DFT results

## product complex of the gas-phase ligand exchange Ni(acac)2 + Al(CH3)2Cl → Ni(acac)Cl + Al(acac)(CH3)2, triplet; acac: acetylacetonate
ωB97X-D3(BJ) results
O-Al distance (additional bond between the two reactants): 1.86 Å
O-Al Mayer bond order (additional bond between the two reactants): 0.57
total Hirshfeld charge on the first reactant's atoms: 0.38 e
net spin population on the first reactant's atoms: 1.89